Calculated properties

Q: What does derived from G0W0 with the Wannier-Mott model (from r2SCAN) give for KNa2P in Fm-3m?
A: The calculated optical bandgap mismatch relative to a target of 3.1 eV is 0.82 eV.

Q: What does derived from G0W0 with the Wannier-Mott model (from r2SCAN) give for BaSe (barium monoselenide) in Cmcm, orthorhombic?
A: The calculated optical bandgap mismatch relative to a target of 3.1 eV is 0.03 eV.

Task: estimate the derived from G0W0 with the Wannier-Mott model (from r2SCAN) result for RbCaAs in P4/nmm, tetragonal.
Answer: calculated optical bandgap mismatch relative to a target of 3.1 eV 0.71 eV

Q: What does derived from G0W0 with the Wannier-Mott model (from r2SCAN) give for ZnNH (zinc imide) in Pmn21, orthorhombic?
A: The calculated optical bandgap mismatch relative to a target of 3.1 eV is 0.99 eV.

Q: What does derived from G0W0 with the Bethe-Salpeter equation (from r2SCAN) give for Rb2Se (dirubidium selenide) in P-62m, hexagonal?
A: The calculated optical bandgap mismatch relative to a target of 3.1 eV is 0.01 eV.

Q: What does derived from G0W0 with the Wannier-Mott model (from r2SCAN) give for BaMgAsH in Pmn21, orthorhombic?
A: The calculated optical bandgap mismatch relative to a target of 3.1 eV is 0.46 eV.